First-principles data

NbSe2, 2D slab, +1% uniaxial strain along the shortest lattice vector; GFN1-xTB (tight binding); density of states within about 0.2 eV of the Fermi energy: 1.230 states/eV per atom; E_strained − E_unstrained: 0.136 meV/atom; 2D uniaxial stress σ (positive in tension): 0.202 N/m
TaNbN2 [#156]; PBE; density of states within about 0.2 eV of the Fermi energy: 0.252 states/eV per atom; mean carrier speed at the Fermi energy: 3.248 10⁵ m/s
SbVTe4 [#187]; PBE+D3(BJ); density of states within about 0.2 eV of the Fermi energy: 0.521 states/eV per atom; spin polarization near EF: -26.82 %; maximum local spin moment: 0.874 μ_B
NaS [#221]; revPBE; density of states within about 0.2 eV of the Fermi energy: 0.945 states/eV per atom; mean carrier speed at the Fermi energy: 4.731 10⁵ m/s
GePbC2 [#160]; MS2; density of states within about 0.2 eV of the Fermi energy: 0.296 states/eV per atom; mean carrier speed at the Fermi energy: 6.848 10⁵ m/s
TiSiGe [#22]; LDA; density of states within about 0.2 eV of the Fermi energy: 0.375 states/eV per atom
W2VN3 [#174]; LAK; density of states within about 0.2 eV of the Fermi energy: 0.614 states/eV per atom
NiCoO2 [#166]; PBEsol (remark: doubtful); density of states within about 0.2 eV of the Fermi energy: 0.444 states/eV per atom
Pb2HfNbO6 [#123]; LDA; density of states within about 0.2 eV of the Fermi energy: 0.373 states/eV per atom
cubic V3Si, biaxially strained by -1% in the (001) plane; PW91; density of states within about 0.2 eV of the Fermi energy: 1.444 states/eV per atom
PtSn2 [#139]; PBEsol; density of states within about 0.2 eV of the Fermi energy: 0.529 states/eV per atom; mean carrier speed at the Fermi energy: 8.508 10⁵ m/s
CSi3 [#160], biaxially strained by +2.4% in the (0001) plane; r2SCAN; density of states within about 0.2 eV of the Fermi energy: 0.134 states/eV per atom
GaSiGe2 [#3]; PBEsol; density of states within about 0.2 eV of the Fermi energy: 0.354 states/eV per atom; mean carrier speed at the Fermi energy: 10.69 10⁵ m/s
AuCuSn2 [#44], biaxially strained by -1.5% in the (100) plane; LDA (remark: doubtful: the k-mesh, or the interpolation on it, may be too coarse); density of states within about 0.2 eV of the Fermi energy: 0.346 states/eV per atom
CsBiO3 [#221], -0.8% axial strain in the [001] direction; revPBE+D3(BJ) (remark: doubtful); density of states within about 0.2 eV of the Fermi energy: 0.564 states/eV per atom
LiAg3Pd2H4 [Amm2], -1% uniaxial strain along [100]; PBE; density of states within about 0.2 eV of the Fermi energy: 0.135 states/eV per atom; E_strained − E_unstrained: 0.233 meV/atom; uniaxial stress (tension positive): -0.539 GPa